Simulation summary

Compound & System & Functional & Remark & O-H bond length, charge state +4 [angstrom] & ω_e of the O-H stretch, charge state +4 [cm-1] & Anharmonic O–H stretching frequency, charge state +4 [cm-1] & Harmonic O–deuterium stretch wavenumber, q = +4 [cm-1] & Anharmonic O-D stretching frequency, charge state +4 [cm-1] \\
\hline
an O vacancy with added 2 H near the interface of amorphous SiO2 on amorphous InGaZnO4 (model 2) & 0.5 Å into the amorphous InGaZnO4 from interface 1 & r2SCAN & one site in one model; the passivant doesn't stay bonded at the defect; this method missed its lab check & 0.987 & 3292 & 2977 & 2396 & 2231 \\